Simulation summary

Crystal; Space group; Case; Functional; Remark; Average outward movement of the atoms coordinating the defect site [Å]; Maximum change in position of a host atom [Å]
Cd2HgSTe2; I-4m2, tetragonal; neutral Hg antisite on the S site (HgS), 30-atom cell; DFT (PBEsol); -; 0.228; 0.329
GaMgSc; P31m, trigonal; neutral Sc-site vacancy (VSc), 27-atom cell; r2SCAN meta-GGA; -; 0.001; 0.385
Ru3Si2Ta; P4/mmm, tetragonal; neutral Ta antisite on the Ru site (TaRu) (14-fold site), 24-atom cell; r2SCAN meta-GGA; -; 0.043; 0.085
CaBi2S4; -; neutral Bi vacancy in a sheet, 28-atom cell; HSE06 hybrid DFT; doubtful: a reported test of magnetic order or of stability may not show what is said of it; 0.414; 2.061
Ti2NiZn5; I4/mmm; neutral Ti-on-Zn antisite (next to 4 Ni and 8 Zn), 32-atom cell; r2SCAN meta-GGA; -; 0.023; 0.057
Ba4CaSn3O12; Im-3m; neutral Sn vacancy, 40-atom cell; DFT (PBEsol); -; 0.079; 0.227
AgY5Zn2; Fmmm, orthorhombic; neutral Zn antisite on the Ag site (ZnAg), 32-atom cell; r2SCAN meta-GGA; -; -0.031; 0.056
As2Ca3P; P-62m, hexagonal; neutral Ca-site vacancy (VCa) (site 2 of 2), 36-atom cell; r2SCAN meta-GGA; -; 0.071; 0.133
Mg2Hf2Pt3; R3m; neutral Pt vacancy (site 1 of 3), 28-atom cell; r2SCAN meta-GGA; -; 0.007; 0.151
ZrRhAs; P31m; neutral Rh-on-Zr antisite, 27-atom cell; r2SCAN meta-GGA; -; -0.019; 0.188
FeF2; Pa-3; neutral F vacancy, 24-atom cell; DFT (PBEsol); -; -0.046; 0.555
V2MoB6; P6/mmm; neutral Mo vacancy, 54-atom cell; r2SCAN meta-GGA; -; -0.078; 0.086
CrNbPt6; P4/mmm, tetragonal; neutral Nb-site vacancy (VNb), 32-atom cell; r2SCAN meta-GGA; -; -0.008; 0.027
Si2Ta2W; P4/mbm, tetragonal; neutral W-site vacancy (VW), 30-atom cell; r2SCAN meta-GGA; -; -0.085; 0.110
Bi2CdSn; I-42d, tetragonal; neutral Sn-site vacancy (VSn), 32-atom cell; r2SCAN meta-GGA; -; -0.550; 0.560
Al5As4GaP2; P3m1, trigonal; neutral Ga antisite on the Al site (GaAl) (site 5 of 5), 48-atom cell; r2SCAN meta-GGA; -; 0.002; 0.006